First-principles data

Within r2SCAN+rVV10, the reaction Hf(acac)3* + Hacac(g) → Hf(acac)4* + H* (on O) at a top Hf atom (originally bonded to 6 O) on bare m-HfO$_{2}$($\bar{1}$11) surface (1.31 nm² slab cell) (remark: not checked against measurements; a state may be metastable; crowded by its periodic images) is found to have a ligand-uptake reaction energy of -1.18 eV.